{"compound": "clean Si(001)-2x1 surface whose first and second atomic layers are Ge", "system": "reaction SiHCl3(g) → SiHCl2* + Cl* (dissociative adsorption; the two halves go to the two atoms of one dimer) at whichever two nearby dimer atoms give the lowest path (bare Ge and bare Ge), A = 2.36 nm² per surface cell", "method": "RPBE//r2SCAN+rVV10", "remark": "r2SCAN+rVV10 missed its lab check on barriers", "activation energy from the adsorbed state [eV]": 0.57, "transition state energy with respect to the isolated reactants [eV]": 0.75, "ΔE‡_rev [eV]": 1.34, "overall reaction barrier, maximum energy rise from any state to a subsequent state [eV]": 0.75}
{"compound": "gas-phase reaction VOCl3 → VCl3 + O", "method": "PBE0-D3(BJ)", "r(V-O), leaving ligand, reactant geometry [Å]": 1.538, "total bond order to the leaving ligand (Wiberg-Mayer analysis)": 2.14, "inverse compliance constant of the breaking bond [N/m]": 937, "atoms-in-molecules (AIM) charge on the leaving ligand in the reactant [e]": -0.65, "unrelaxed electronic dissociation energy [kJ mol⁻¹]": 540}
{"compound": "bare Al(111) slab", "system": "Cl atom (in ClMoO2; bonded to Mo) of the adsorbed product of the step MoO2Cl2 → MoO2Cl* + Cl*, 0.91 nm⁻² coverage", "method": "PBEsol ΔSCF on r2SCAN+rVV10 geometries", "remark": "not checked against measurements; not fully relaxed in its magnetic state; the product may have lower forms", "Cl 2p3/2 CLS vs. Mo-bonded Cl in gas-phase MoO2Cl2 (WF of the adsorbate-free surface added) [eV]": -4.30}
{"compound": "the gas-phase oxidative addition CuI + SiH2Cl2 → Cu(SiH2Cl)ClI", "method": "r2SCAN-D4//ωB97X-D3(BJ)", "remark": "the same calculation in ωB97M-V missed its lab check on activation energies", "activation enthalpy ΔH‡ at 298 K for the triplet pathway from isolated reactants [kJ mol⁻¹]": 129.7}
{"compound": "electron-induced dipolar dissociation of gaseous ReO3 into O⁻ and ReO2⁺", "method": "r2SCAN-D4//ωB97X-D3(BJ)", "remark": "not checked against measurements; a ground state's spin is unsure", "thermochemical onset at 0 K [eV]": 14.50}
{"compound": "molybdenum deposition via Mo(CO)6(g) + 2 O3(g) → Mo(s) + 6 CO2(g)", "method": "CCSD(T) with measured sublimation enthalpies", "enthalpy of reaction at 298 K [eV]": -17.82}
{"compound": "gaseous SnH2(NMe2)2", "system": "name: bis(dimethylamido)dihydridotin", "method": "B2GP-PLYP-D3(BJ)//ωB97X-D3(BJ)", "remark": "not checked against measurements", "vertical ionization energy [eV]": 7.89, "IE_ad [eV]": 7.19}
{"compound": "Sn-alloyed polar Pca2₁ ZrO2 with Sn on 25% of cation sites", "system": "stress-free, one SQS (Zr24Sn8O64), homogeneous switching, polar layers become spacers and spacers become polar", "method": "r2SCAN+rVV10", "VTS per cation [Å³]": 35.69, "calculated energy band gap (at the transition state) [eV]": 4.32}
{"compound": "CH2C(CH2)NH adsorbed on the (010) surface of NiSi with mixed Ni/Si termination (lattice parameters b < a < c)", "method": "rev-vdW-DF2", "minimum adsorbate–surface C–Si distance [Å]": 1.92, "minimum adsorbate–surface C–Ni distance [Å]": 2.19, "minimum adsorbate–surface N–Si distance [Å]": 1.81, "length of the longest C-H bond within the adsorbed species [Å]": 1.10, "largest C-C bond length inside the adsorbate [Å]": 1.49, "intramolecular C–N bond length of the adsorbed species [Å]": 1.37}
{"compound": "AlMe3 adsorbed on a free monolayer of MoS2, with one top S in 16 missing", "system": "coverage 0.72 per nm², intact", "method": "r2SCAN+rVV10 in VASP", "remark": "not checked against measurements; counts from the monomer, though the vapour can be largely dimers", "E_ads (negative for stable adsorption) [eV]": -0.66}
{"compound": "rutile SnO2(110), hydroxylated with 4.7 terminal OH/nm² and 4.7 bridging OH/nm²", "system": "reaction O-H* + SnI4 → O-SnI3* + HI (first ligand exchange), A = 1.29 nm² per surface cell", "method": "rev-vdW-DF2//r2SCAN+rVV10", "remark": "not checked against measurements; other bonds change too; sensitive to the slab's thickness", "energy change on going from the separated reactants to the separated products [eV]": 0.47, "reaction energy to the adsorbed product state, referenced to the separated reactants, before desorption [eV]": 0.62}
{"compound": "a-In–Ga–Zn–O with cation ratio In:Ga:Zn = 2:1:1", "system": "Zn atom (neighbours O at 1.95, 1.99, 2.03 and 2.46 Å; H at 1.70 Å; nearest metal Zn at 2.92 Å; 1.7 Å from the defect) at an O vacancy holding one H (charge +1; as H on metal; the missing O was bonded to 1 In, 1 Ga and 2 Zn; nearest metals In at 1.9 Å, Zn at 2.0 Å, Zn at 2.1 Å, Ga at 2.2 Å and Ga at 3.6 Å)", "method": "DFT (r2SCAN)", "remark": "not checked against measurements; a learned potential made the glass; without the cell's charged background, about 0.2 eV higher per unit of positive charge; with the core hole its sign may differ", "initial-state chemical shift of the Zn 1s binding energy from its mean in the defect-free film [eV]": 0.49, "initial-state Zn 1s core-level binding energy shift relative to the same atom in the defect-free structure [eV]": 0.43}
{"compound": "aqueous oxidation of the Si-H bond of Si-H on the dimer of a nine-atom cage cut from Si(100) and capped with H (a cluster model of silicon) by HO2⁻", "system": "3 extra explicit H2O, [etchant] = 1 M, multistep oxidation pathway", "method": "PBE0-D3(BJ)/SMD//B3LYP-D4", "remark": "this method missed its lab check", "ΔG of the reactant complex vs. separated reactants (25 °C) [kJ mol⁻¹]": 17.3, "ΔG of TS1 for Si-O bond formation at 25 °C with respect to the separate reactants [kJ mol⁻¹]": 34.1, "ΔGIM relative to the sum of the isolated reactants (adduct intermediate, T = 25 °C) [kJ mol⁻¹]": 19.7, "ΔG(TS2) vs. separated reactants (O–H formation, Si–H and O–O scission, H transfer, 25 °C) [kJ mol⁻¹]": 68.9, "ΔG of the product complex vs. separated reactants (25 °C) [kJ mol⁻¹]": -407.9}
{"compound": "Ta(NH2)I4(ads) → Ta(NH)I4(ads) + H(ads) on ε-TaN(10-11) (N termination)", "method": "RPBE//rev-vdW-DF2", "remark": "this method puts whole depositions too far uphill", "ΔE_rxn (species adsorbed separately) [eV]": -0.89}
{"compound": "the reaction cyclo[CCH2CH2CHCHCHCH2CH]* + O* → cyclo[CCCH2CH2CHCHCHCH2]* + OH* on Rh(211)", "method": "harmonic transition-state theory on RPBE//rev-vdW-DF2", "base-10 logarithm of the per-site forward rate constant in s⁻¹ at 200 °C and unit coverages": 1.4, "base-10 logarithm of the per-site forward rate constant in s⁻¹ at 300 °C and unit coverages": 3.4, "base-10 logarithm of the per-site forward rate constant in s⁻¹ at 400 °C and unit coverages": 4.9, "lg(k_rev/s⁻¹) at 300 °C, site-normalised, unit coverages": -0.9}
{"compound": "Ta(CO)2 adsorbed on Si-terminated TaSi2(10-12)", "method": "rev-vdW-DF2", "net adsorbate charge (Bader partitioning of the electron density) [e]": 0.38, "adsorbate-induced work function change, one adsorbate per 1.53 nm² [eV]": 0.14, "highest harmonic vibrational frequency of the adsorbate [1/cm]": 1964}
{"compound": "a-In–Ga–Zn–O with cation ratio In:Ga:Zn = 3:1:1", "system": "O atom (of those within 4 Å) whose 1s level changes most at an O vacancy (charge +2)", "method": "DFT (r2SCAN)", "remark": "such values missed their lab check; a learned potential made the glass; some sites aren't minima in HSE06; some sites include a lasting rearrangement of the glass", "mean absolute ¹⁷O NQCC (C_Q) of 16 oxygen sites [MHz]": 3.92, "min abs(C_Q) of ¹⁷O over 16 sites [MHz]": 1.25, "maximum magnitude of the ¹⁷O quadrupolar coupling constant C_Q over 16 sites [MHz]": 6.85, "1σ dispersion in the magnitude of C_Q (e²qQ/h) for ¹⁷O over 16 sites [MHz]": 1.64, "mean absolute nuclear quadrupole coupling constant C_Q of oxygen-17 across the 3 sites bonded to 2 indium and 1 gallium neighbours [MHz]": 5.62, "size of the quadrupole coupling C_Q of ¹⁷O (mean over the 3 sites where it's bonded to 3 In) [MHz]": 5.69}
{"compound": "VSi2", "space_group": "P6222, No. 180", "system": "(10-12) face, outer planes as cut: Si/Si2/Si/Si at depths of 0.0/0.4/0.9/1.2 Å", "method": "rev-vdW-DF2", "remark": "not checked against measurements", "surface energy per unit area (at mid-range chemical potentials) [J/m²]": 2.27, "surface energy per unit area (Si-poor limit) [J/m²]": 2.37, "surface energy per unit area (Si-rich limit) [J/m²]": 2.16}
{"compound": "hydroxylated (0001) surface of wurtzite ZnO with 5.6 bridging OH groups per nm²", "system": "surface Zn atom (bonded to 4 O, and to Cl of the adsorbate; 1.2 Å below the adsorbate-free surface's top heavy atom) beside reacted BCl3 (split into BCl (on O) and 2 × Cl (on Zn)), 0.92 nm⁻² coverage", "method": "PBEsol ΔSCF on r2SCAN+rVV10 geometries", "remark": "its lab check passed, but had no case like this; the slab has an unscreened polarization field; the slab's own field lowers the top's lines by roughly 0.2 eV against the substrate's; its calibration, in a metal, may not carry over; other products may be lower", "binding energy Eb of the zinc 2p3/2 level with respect to the vacuum level of the surface without adsorbates (calibrated to one measured line) [eV]": 1024.24}
{"compound": "the gas-phase dissociative electron attachment e⁻ + Al(iPr)Cl2 → AlCl2 + iPr⁻", "method": "B2GP-PLYP-D3(BJ)//ωB97X-D3(BJ)", "remark": "not checked against measurements", "thermochemical onset at 0 K [eV]": 3.42}
{"compound": "amorphous In-Ga-Zn oxide (In:Ga:Zn = 5:1:6)", "system": "O atom (of a hydroxyl; neighbours Zn at 2.10 Å (which has 4 O), In at 2.25 Å (6 O), In at 2.32 Å (6 O); H at 0.973 Å; 0.97 Å from the defect) at interstitial H (charge +1; as a hydroxyl; nearest metals Zn at 2.3 Å, Zn at 2.5 Å, In at 2.5 Å, In at 2.7 Å and In at 2.9 Å)", "method": "r2SCAN with half a core hole", "remark": "such values missed their lab check; a learned potential made the glass", "change in oxygen K-edge X-ray absorption onset energy from that of the same atom without the defect [eV]": 2.29, "O K-edge XANES centroid shift (same atom, with defect minus without) [eV]": 1.33}
{"compound": "rearranged form of amorphous Si3N4 with F and NH, after replacing 1.7 N per nm² by 3 F each", "system": "surface area of 1.16 nm² per cell", "method": "r2SCAN+rVV10", "remark": "a rebuilt layer, which a real surface needn't reach; one patch of a glass that a learned potential made", "avg. Bader partial charge, added F on 1 Si [e]": -0.86, "mean F-Si bond length for added fluorine bonded to 1 Si [Å]": 1.576}
{"compound": "isolated Bi atom on a suspended pristine 1T-ZrS2 monolayer", "system": "at the saddle point for penetration through the sheet", "method": "r2SCAN+rVV10", "remark": "the spin state depends on the k-mesh", "Hirshfeld magnetic moment of Bi [μB]": 0.04, "M_tot [μB]": 1}
{"compound": "rutile TiO2 with 2 Ga for Ti and 1 O vacancy in 8 formula units", "system": "lowest arrangement found, (001) film at -2% biaxial strain, space group Cm, the ideal rutile cell's axes a ≤ b, single domain at 0 K and fixed strain", "method": "DFT (LDA)", "remark": "the same calculation in r2SCAN+rVV10 missed its lab check; functionals disagree on whether it's polar; undoped rutile TiO2 comes out much too soft", "lowest principal static k-value": 49.9, "intermediate principal value of the static permittivity tensor": 70.7, "static relative permittivity εr (maximum principal value)": 540}
{"compound": "TiI4 adsorbed on Si-terminated C54-TiSi2(111)", "method": "rev-vdW-DF2", "remark": "some starts fell apart, so it may be short-lived", "minimum adsorbate–surface Ti–Si distance [Å]": 2.52, "minimum adsorbate–surface I–Ti distance [Å]": 2.97, "minimum adsorbate–surface I–Si distance [Å]": 2.84, "length of the longest Ti-I bond within the adsorbed species [Å]": 2.95}
{"compound": "bare TiN(100) surface", "system": "C atom (bonded to F and 2 C; one of 2 alike) of intact adsorbed hexafluorobutadiene, 0.86 nm⁻² coverage", "method": "r2SCAN+rVV10", "remark": "partly dissociated, with a bond stretched by over 18%; at best metastable, as a reacted form is lower", "length of the C–F bond [Å]": 1.34, "shortest C–C bond length [Å]": 1.35, "length of the longest carbon–carbon bond [Å]": 1.48, "z − z(top heavy atom of the adsorbate-free surface) [Å]": 3.2}
{"compound": "α-Al2O3", "space_group": "R-3c, No. 167", "system": "O interstitial, N↑ − N↓ equivalent to 1 μB at q = +1 and 0 μB at q = 0", "method": "DD-r2SCAN", "remark": "such values missed their lab check", "vertical luminescence energy for conduction-band electron capture, initial defect charge +1 [eV]": 6.03, "vertical defect-to-conduction-band transition energy, initial charge 0 [eV]": 9.72, "vertical optical emission energy, defect to valence band, charge 0 before capture [eV]": 0.43, "vertical absorption energy for exciting a valence band electron to the defect at charge +1 [eV]": 4.11}
{"compound": "perovskite modification of SrSnO3", "system": "Pnma phase, (001) film biaxially strained by +2%, pseudocubic setting with a ≤ b", "method": "DFT-PBEsol", "remark": "the same calculation in r2SCAN+rVV10 missed its lab check; r2SCAN+rVV10 missed a lab check of how strain shifts anatase's soft mode", "a-axis soft-mode frequency [1/cm]": 143, "soft-mode frequency ωs in the b direction [1/cm]": 143, "frequency of the soft mode polarized along c [1/cm]": 131, "soft-mode fraction of the ionic dielectric constant along a": 0.16, "ratio of the soft-mode dielectric strength to the ionic permittivity along b": 0.16, "soft-mode fraction of the ionic dielectric constant along c": 0.39}
{"compound": "Ag atom dissolved interstitially in amorphous Ti35Al15N50", "system": "initially placed in the largest voids and relaxed, averaged over sites", "method": "PBEsol on r2SCAN geometries", "remark": "not checked against measurements; a learned potential made the glass", "heat of solution relative to bulk Ag [eV]": 1.49}
{"compound": "freestanding (110)-oriented rutile TiO2 (P42/mnm) film 3 cation layers thick", "system": "no adsorbates", "method": "one-shot HSE06 on r2SCAN+rVV10 orbitals and geometries", "remark": "this method missed its lab check; the k-mesh can miss a band edge", "IE from the bulk valence band edge (two-face mean) [eV]": 8.34}
{"compound": "amorphous InGaZnO4 with a low mass density of 5.53 g cm⁻³", "system": "Ga atom (bonded to 4 O at 1.80 to 1.91 Å) (the lower in coupling of 2 such), defect-free, melt-quenched sample 5", "method": "DFT (r2SCAN)", "remark": "such values missed their lab check; a learned potential made the glass", "C_Q(⁷¹Ga) [MHz]": 18.7, "EFG asymmetry parameter η": 0.73}
{"compound": "lutetium-doped wurtzite AlN (33.3% of cation sites)", "system": "uniform switching path through layered-hexagonal, (0001) film, ε_biax = -3%, one quasirandom Al32Lu16N48 cell", "method": "HSE06 on r2SCAN+rVV10 geometries", "remark": "not checked against measurements", "barrier height for polarization switching [meV per formula unit]": 532.1}